* AgTeCl3F3 [Fmm2]: DFT-PBEsol (remark: doubtful: the cell and its end members may not have kept one structure) enthalpy of mixing ΔH_mix from the Fm-3m end members AgTeF6 and AgTeCl6 3.326 meV per atom